Calculated properties

When the band of the bend of CH bonded to two C and Ir (the 4th highest in wavenumber of 8 such; one mode per cell) at the reacting site after the step O-H* + Ir(EtCp)(cod) → O-Ir(cod)* + EtCpH (cod = 1,5-cyclooctadiene) on SiO$_2$(101) (α-cristobalite, 4.9 single silanols/nm²) (1.6 nm² cell) is calculated with rev-vdW-DF2 (remark: not checked against measurements; the product may have lower forms), the infrared intensity (per cell, field normal to the surface) is 7.8 km/mol.